Formula; Space group; Method; Result
Ti4Pt2Cu3; P-3m1; DFT (r2SCAN); "3d-projected electron count per Ti site in the occupied bands 2.9; occupied Ti 3d band center relative to the Fermi level -2.17 eV; 5d-projected electron count per Pt site in the occupied bands 8.9; occupied Pt 5d band center relative to the Fermi level -4.54 eV; 3d-projected electron count per Cu site in the occupied bands 9.7; occupied Cu 3d band center relative to the Fermi level -3.25 eV"
Sr6Nb2O11; P1; DFT (r2SCAN); "4d-projected electron count per Nb site in the occupied bands 2.6; Nb 4d-band center vs. VBM (occupied states) -3.15 eV; 2p-projected electron count per O site in the occupied bands 5.1; O 2p-band center vs. VBM (occupied states) -1.62 eV"
La2PdO4; P4/ncc; DFT (r2SCAN); "5d-projected electron count per La site in the occupied bands 1.2; La 5d-band center vs. VBM (occupied states) -3.13 eV; 4f-projected electron count per La site in the occupied bands 0.2; La 4f-band center vs. VBM (occupied states) -2.05 eV; 4d-projected electron count per Pd site in the occupied bands 8.6; Pd 4d-band center vs. VBM (occupied states) -2.19 eV"
ZrMnCoSi2; I-4m2; DFT (r2SCAN); "4d-projected electron count per Zr site in the occupied bands 3.2; occupied Zr 4d band center relative to the Fermi level -2.68 eV; 3d-projected electron count per Mn site in the occupied bands 5.8; occupied Mn 3d band center relative to the Fermi level -2.99 eV; 3d-projected electron count per Co site in the occupied bands 7.9; occupied Co 3d band center relative to the Fermi level -2.34 eV"
Fe5Co2; I4/mmm; DFT (r2SCAN); "3d-projected electron count per Fe site in the occupied bands 6.7; occupied Fe 3d band center relative to the Fermi level -2.73 eV; 3d-projected electron count per Co site in the occupied bands 7.8; occupied Co 3d band center relative to the Fermi level -2.72 eV"
Sc12GaAl3; P4/mmm; DFT (r2SCAN); "3d-projected electron count per Sc site in the occupied bands 1.9; occupied Sc 3d band center relative to the Fermi level -1.10 eV; 4s-projected electron count per Ga site in the occupied bands 1.3; occupied Ga 4s band center relative to the Fermi level -6.37 eV; 4p-projected electron count per Ga site in the occupied bands 2.9; occupied Ga 4p band center relative to the Fermi level -1.89 eV"
Tl2BaCaI6; R3; r2SCAN+rVV10; "6s-projected electron count per Tl site in the occupied bands 2.0; Tl 6s-band center vs. VBM (occupied states) -3.82 eV; 6p-projected electron count per Tl site in the occupied bands 0.9; 5p-projected electron count per Ba site in the occupied bands 6.0; Ba 5p-band center vs. VBM (occupied states) -12.53 eV; 5p-projected electron count per I site in the occupied bands 5.6"
Ag2Au8Zn3; Cmmm; DFT (r2SCAN); "4d-projected electron count per Ag site in the occupied bands 9.9; occupied Ag 4d band center relative to the Fermi level -4.50 eV; 5d-projected electron count per Au site in the occupied bands 9.8; occupied Au 5d band center relative to the Fermi level -4.52 eV; 3d-projected electron count per Zn site in the occupied bands 10; occupied Zn 3d band center relative to the Fermi level -7.81 eV"
NbPdAl; Cmcm; DFT (r2SCAN); "4d-projected electron count per Nb site in the occupied bands 4.3; occupied Nb 4d band center relative to the Fermi level -2.29 eV; 4d-projected electron count per Pd site in the occupied bands 9.2; occupied Pd 4d band center relative to the Fermi level -3.95 eV; 3p-projected electron count per Al site in the occupied bands 2.2; occupied Al 3p band center relative to the Fermi level -3.57 eV"
Tl2SbCl5; C2; r2SCAN+rVV10; "3p-projected electron count per Cl site in the occupied bands 5.4; Cl 3p-band center vs. VBM (occupied states) -2.26 eV"
BaPt3Ga5; Cmcm; DFT (r2SCAN); "5p-projected electron count per Ba site in the occupied bands 6.0; occupied Ba 5p band center relative to the Fermi level -13.55 eV; 5d-projected electron count per Pt site in the occupied bands 9.0; occupied Pt 5d band center relative to the Fermi level -3.72 eV; 4s-projected electron count per Ga site in the occupied bands 1.1; occupied Ga 4s band center relative to the Fermi level -6.86 eV"
PrGa2; P6/mmm; DFT (r2SCAN); "5d-projected electron count per Pr site in the occupied bands 2.0; occupied Pr 5d band center relative to the Fermi level -1.74 eV; 4s-projected electron count per Ga site in the occupied bands 1.0; occupied Ga 4s band center relative to the Fermi level -6.83 eV; 4p-projected electron count per Ga site in the occupied bands 2.3; occupied Ga 4p band center relative to the Fermi level -2.40 eV"